Computed values

## SrAu6Si (strontium gold silicide) [#166], (10-10) facet, 9.7 Å slab
DFT (PBEsol) results
surface energy: 0.64 J/m²

## intermetallic Ni2AuCu [#119], (100) facet, 7.3 Å slab
MACE-MPA-0 (machine-learned potential) results
surface energy: 1.60 J/m²

## intermetallic Ir4Rh [#166], (10-11) facet, 9.3 Å slab
HSE12s results
remark: doubtful: it includes the strain energy of another functional's geometry
surface energy: 3.24 J/m²

## ScPo [P63/mmc], (11-20) surface, 6.0 Å film
DFT (PBEsol) results
surface energy: 0.51 J/m²

## Ca2NiC2 (calcium nickel carbide) [#164], (010) facet, 6.6 Å slab
PET-OMat-S (machine-learned potential) results
surface energy: 0.56 J/m²

## intermetallic CaCu4Zn4 [#87], (101) facet, 11.4 Å slab
r2SCAN+D3(BJ) results
surface energy: 1.56 J/m²

## ScZr5N6 (scandium zirconium nitride) [#12], (010) facet, 9.6 Å slab
r2SCAN meta-GGA results
surface energy: 2.95 J/m²

## Pt2Sn [I4/mmm], (100) surface, 7.8 Å film
HSEsol results
remark: doubtful: it includes the strain energy of another functional's geometry
surface energy: 1.56 J/m²

## intermetallic CaMgAu2 [#166], (11-20) facet, 9.3 Å slab
HSE06 hybrid DFT results
remark: doubtful: it includes the strain energy of another functional's geometry
surface energy: 0.82 J/m²

## strontium tungstate (SrWO4) [#13], (010) facet, 11.6 Å slab
r2SCAN meta-GGA results
remark: doubtful: it includes the strain energy of another functional's geometry
surface energy: 0.52 J/m²

## MgZn3SeTe3 [#8], (010) facet, 4.3 Å slab
BEEF-vdW results
remark: doubtful: it includes the strain energy of another functional's geometry
surface energy: 0.23 J/m²

## intermetallic LaPb [#141], (001) facet, 16.6 Å slab
HSE12 results
remark: doubtful: it includes the strain energy of another functional's geometry
surface energy: 0.52 J/m²

## Rb2AsOF5 [#107], (100) facet, 5.9 Å slab
SevenNet-0 (machine-learned potential) results
surface energy: 0.14 J/m²

## intermetallic RuNi4Al5 [#123], (110) facet, 8.2 Å slab
r2SCAN meta-GGA results
surface energy: 1.86 J/m²

## intermetallic Mn6FeCo5 [#71], (001) facet, 5.9 Å slab
MEAM (force field) results
surface energy: 1.78 J/m²

## CdZn2SeTe2 [#119], (100) facet, 10.7 Å slab
HSEsol results
remark: doubtful: it includes the strain energy of another functional's geometry
surface energy: 0.31 J/m²

## intermetallic RhCu5 [#123], (110) facet, 7.3 Å slab
r2SCAN meta-GGA results
surface energy: 1.87 J/m²

## SrHN [#63], (001) facet, 16.3 Å slab
DFT (PBEsol) results
surface energy: 0.33 J/m²

## In4GaAsSb4 [#160], (11-20) facet, 6.7 Å slab
PET-OMAD-S (machine-learned potential) results
surface energy: 0.45 J/m²

## UPt3 [P63/mmc], (0001) surface, 7.4 Å film
DFT-LDA results
remark: doubtful: it includes the strain energy of another functional's geometry
surface energy: 1.64 J/m²

## intermetallic Pd3Sn [#139], (100) facet, 4.1 Å slab
SOGGA results
remark: doubtful: it includes the strain energy of another functional's geometry
surface energy: 1.70 J/m²

## Sc2InAl2N5 (scandium indium aluminum nitride) [#44], (010) facet, 8.8 Å slab
r2SCAN+D3(BJ)-ATM results
remark: doubtful: it includes the strain energy of another functional's geometry
surface energy: 1.28 J/m²

## intermetallic FeCo7 [#187], (11-20) facet, 4.9 Å slab
EAM (force field) results
surface energy: 2.22 J/m²

## MnAlSi (manganese aluminum silicide) [#129], (001) facet, 22.8 Å slab
HSE06 hybrid DFT results
remark: doubtful: it includes the strain energy of another functional's geometry
surface energy: 1.34 J/m²